Simulation summary

Within r²SCAN+SOC, BeZnPb2SbPAs2 in P1 is found to have a DOS near E_F (about ±0.4 eV) of 0.099 states/eV per atom. Within r²SCAN+D3(BJ)-ATM, tetragonal Zr₄GeSi in I422, no. 97 is found to have a DOS near E_F (about ±0.4 eV) of 0.513 states/eV per atom. Within r²SCAN, orthorhombic LaCuAl in Imm2, no. 44 is found to have a DOS near E_F (about ±0.4 eV) of 0.626 states/eV per atom, a Drude plasma energy ħω_p averaged over directions of 2.702 eV and a direction-averaged ρλ of 24.09 10⁻¹⁶ Ω m². Within r²SCAN, Ni5Pd3Ag2 in C2 is found to have a DOS near E_F (about ±0.4 eV) of 0.808 states/eV per atom, a degree of spin polarisation around E_F of -64.43 %, a maximum zone-centre phonon frequency ω_max of the modelled cell of 255.0 cm^-1, a maximum spin magnetic moment on a single atom of 0.913 Bohr magnetons and an E_mix (ref. Pd₄Ag and Ni₄Ag, both Immm) of 37.20 meV atom⁻¹. cubic Co₂SiGe₃ in Pn-3m, no. 224 was studied in r²SCAN, where its DOS near E_F (about ±0.4 eV) equals 0.427 states/eV per atom, its maximum zone-centre phonon frequency ω_max of the modelled cell equals 285.9 cm^-1 and its E_mix (ref. CoSi₂ and CoGe₂, both Fm-3m) equals 35.80 meV atom⁻¹. Within r²SCAN, orthorhombic CaZnGa₂Al in F222, no. 22 is found to have a DOS near E_F (about ±0.4 eV) of 0.199 states/eV per atom and a maximum zone-centre phonon frequency ω_max of the modelled cell of 291.7 cm^-1. Within optB88-vdW, cubic Ag₃Sn in Pm-3m, no. 221 is found to have a DOS near E_F (about ±0.4 eV) of 0.327 states/eV per atom. Within HSE, orthorhombic Fe₆Sn₃SiGe₂ in Immm, no. 71 is found to have a DOS near E_F (about ±0.4 eV) of 0.191 states/eV per atom and an E_mix (ref. Fe₂SnGe and Fe₂SnSi, both Fm-3m) of 3.417 meV atom⁻¹. Within DFT-LDA, orthorhombic cadmium aluminum selenide in Cccm, no. 66 is found to have a DOS near E_F (about ±0.4 eV) of 0.131 states/eV per atom. Within MS1, orthorhombic Ta₄Pt in Fmmm, no. 69 is found to have a DOS near E_F (about ±0.4 eV) of 0.966 states/eV per atom. monoclinic Sr₅CaAg₄Zn₂ in C2/m, no. 12 was studied in r²SCAN+D4, where its DOS near E_F (about ±0.4 eV) equals 0.724 states/eV per atom. Within rMS-RPBEl, MgCdCu4O6 in Pmm2 is found to have a DOS near E_F (about ±0.4 eV) of 0.326 states/eV per atom.